| compound | theory | remark | result |
|---|---|---|---|
| a-Si0.89Al0.11OxNy (N/(N+O) = 0.65) | r2SCAN+rVV10 | a learned potential made the glass | site-averaged Al Born charge 2.85 e; site-averaged N Born charge -2.31 e; site-averaged O Born charge -1.97 e; site-averaged Si Born charge 3.27 e |
| an amorphous solid of 50.0% As, 50.0% Se by atoms | r2SCAN+rVV10 | a learned potential made the glass | site-averaged As Born charge 1.18 e; site-averaged Se Born charge -1.18 e |
| a-La0.53Zr0.4Te0.07O1.735 | r2SCAN+rVV10 | a learned potential made the glass | site-averaged La Born charge 4.16 e; site-averaged O Born charge -2.56 e; site-averaged Te Born charge 3.79 e; site-averaged Zr Born charge 4.91 e |
| a-Si0.78Al0.22OxNy (N/(N+O) = 0.68) | r2SCAN+rVV10 | a learned potential made the glass | site-averaged Al Born charge 2.79 e; site-averaged N Born charge -2.32 e; site-averaged O Born charge -1.98 e; site-averaged Si Born charge 3.21 e |